Simulation summary

AgRh7 (Fm-3m) (+2.4% equibiaxial strain in (001)) was studied in PET-MAD-S 1.6 (machine-learned potential), where its ΔE vs. the undeformed cell equals 15.26 meV atom⁻¹ and its mean in-plane stress σ∥ (positive = tensile) equals 6.902 GPa.

NaGaCl3Br (Cc) was studied in PBEsol, where its effective mass of electrons equals 0.62 m_0.